Computed values

## carbon (Fd$\bar{3}$m, #227), nickel on a lattice site, charge -1, spin 3/2, about Td symmetry, nucleus: C with 4 C at 1.52 to 1.55 Å, 3.92 Å from the atom with the most spin, mean of 12 alike
r2SCAN on HSE06 geometries results
Voronoi spin population of the atom: 0.024 electrons

## 4H-carborundum, substitutional scandium on the silicon site complexed with the carbon self-interstitial, 4H polytype, charge 0, spin 1/2, on the quasi-cubic site of Si, about Cs symmetry, nucleus: Si with 4 C at 1.75 to 1.86 Å, 2.82 Å from the atom with the most spin
PBEsol on HSE06 geometries results
Voronoi spin population of the atom: 0.053 electrons

## hafnium zirconate (Pc, #7), substitutional gallium on the hafnium site complexed with substitutional titanium on the hafnium site, polar orthorhombic phase, Hf and Zr in alternate (001) planes, charge 0, spin 1/2, about C1 symmetry, nucleus: Hf with 7 O at 2.10 to 2.28 Å, 3.5 Å from the atom with the most spin
PBEsol on HSE06 geometries results
remark: a lower, rearranged state exists
Voronoi spin population of the atom: -0.002 electrons

## β-trisilicon tetranitride, substitutional iridium on the silicon site, charge -2, spin 1/2, about C1 symmetry, nucleus: Si with 4 N at 1.63 to 1.75 Å, 3.16 Å from the atom with the most spin
r2SCAN on HSE06 geometries results
remark: the ground state is unsure
Voronoi spin population of the atom: 0.006 electrons

## rutile stannic oxide, substitutional bismuth on the tin site, charge 0, spin 1/2, about D2h symmetry, nucleus: Sn with 6 O at 2.06 to 2.07 Å, 4.75 Å from the atom with the most spin, mean of 4 alike
PBEsol on HSE06 geometries results
Voronoi spin population of the atom: 0.001 electrons

## diamond cubic Si (Fd-3m), Au on Si's site next to interstitial vanadium (V, which isn't a vacancy), charge +1, spin 1/2, about C2v symmetry, nucleus: Si with 3 Si at 2.35 to 2.39 Å, 1 V at 2.43 Å and 1 Au at 2.46 Å, 2.43 Å from the atom with the most spin, mean of 2 alike
DD-PBE0 on HSE06 geometries results
remark: the ground state is unsure; may be spin-contaminated
Voronoi spin population of the atom: -0.084 electrons

## aluminium nitride, substitutional nickel on the aluminum site, charge +1, spin 1, about C3v symmetry, nucleus: Ni with 4 N at 1.89 to 1.93 Å, part of the defect and with the most spin
HSE06 results
remark: may be spin-contaminated
Voronoi spin population of the atom: 1.649 electrons
s-orbital spin population in the atom's PAW sphere: 0.006 electrons
l = 1 component of the spin population in the atom's PAW sphere: 0.040 electrons
d-orbital spin population in the atom's PAW sphere: 1.533 electrons

## zircon-type hafnium orthosilicate, substitutional phosphorus on the silicon site complexed with substitutional yttrium on the hafnium site, charge +1, spin 1/2, about Cs symmetry, nucleus: Si with 4 O at 1.59 to 1.69 Å, 1.69 Å from the atom with the most spin
DD-PBE0 on HSE06 geometries results
Voronoi spin population of the atom: -0.015 electrons

## monoclinic HfO2 (P21/c), Si on Hf's site next to W on Hf's site, charge 0, spin 1, about C1 symmetry, nucleus: Si with 4 O at 1.65 to 1.72 Å, part of the defect, 3.65 Å from the atom with the most spin
r2SCAN on HSE06 geometries results
Voronoi spin population of the atom: 0.008 electrons

## gallium(III) arsenide, substitutional magnesium on the gallium site complexed with the hydrogen interstitial, charge -1, spin 1/2, about Cs symmetry, nucleus: Ga with 4 As at 2.46 to 2.57 Å, 4.21 Å from the atom with the most spin
HSE06 results
remark: this charge is never the stable one; not fully relaxed
Voronoi spin population of the atom: 0.209 electrons
s-orbital spin population in the atom's PAW sphere: 0.088 electrons
l = 1 component of the spin population in the atom's PAW sphere: 0.103 electrons
d-orbital spin population in the atom's PAW sphere: 0.002 electrons

## gallium(III) phosphide, substitutional oxygen on the phosphorus site complexed with substitutional silicon on the gallium site, charge +1, spin 1/2, about Cs symmetry, nucleus: Si with 1 O at 1.64 Å and 3 P at 2.27 to 2.34 Å, part of the defect, 3.9 Å from the atom with the most spin
PBEsol on HSE06 geometries results
remark: this charge is never the stable one
Voronoi spin population of the atom: 0.024 electrons

## monoclinic zirconium oxide (P2$_{1}$/c, #14), substitutional chromium on the zirconium site, charge -1, spin 3/2, about C1 symmetry, nucleus: Zr with 7 O at 2.05 to 2.31 Å, 3.3 Å from the atom with the most spin
r2SCAN on HSE06 geometries results
Voronoi spin population of the atom: 0.006 electrons